DFT results

tetragonal barium dioxide, +3.6% shear strain between [001] and [100] by PBEsol+D3(BJ) → directionally averaged hole effective mass (harmonic mean) 3.128 m0
Sn5C3Ge2 [P3m1] by PET-MAD-S 1.6 (machine-learned potential) → formation energy 0.69 eV/atom
Li5Cl4Br [I4/mmm] by PBE+D3(BJ) → average volume per atom 16.8 Å3/atom
Rb2MnSe2 [Ibam], +3.6% shear strain between [010] and [100] by PBE → maximum atom-resolved spin moment 4.136 μ_B, strain energy 1.002 meV/atom, stress in shear 0.258 GPa
wurtzite SiGe by Tersoff (force field) → energy relative to the R3m phase -1.85 meV/atom
In2Ga3As5 [R3m], +1% biaxial strain in the (0001) plane by PET-OMat-S (machine-learned potential) → average volume per atom 26.6 Å3/atom
CGeSi10 [Cm] by r2SCAN → average volume per atom 18.5 Å3/atom
W3Mo5N8 [P-6m2], -0.75% uniaxial strain along [0001] by r2SCAN → lattice parameter along the a axis 2.852 Å, unit-cell edge length c 22.82 Å, mass density 11.81 g/cm³, average nearest-neighbor distance 2.155 Å, minimum first-shell distance around W 2.138 Å, longest W–neighbour distance in the first coordination sphere 2.250 Å
Mo2N [I41/amd], +2% uniaxial strain along [001] by LDA → electronic density of states near the Fermi level (within about 0.2 eV) 0.663 states/eV per atom, strain energy 4.435 meV/atom, uniaxial normal stress (compression negative) 6.452 GPa
TiSiC2 [P63mc] by PBE → formation energy -0.13 eV/atom
InCu3O2 [P2], +3.6% biaxial strain in the (001) plane by LDA → strain energy 1.562 meV/atom, avg. in-plane stress (+ = tension) 0.608 GPa
Hf2CN [Cm] by PBE → mass density 13.12 g/cm³, average nearest-neighbor distance 2.275 Å, lattice parameter along the a axis 10.77 Å, lattice parameter b 3.250 Å, unit-cell edge length c 9.187 Å, lattice parameter β (conventional cell) 115.3 deg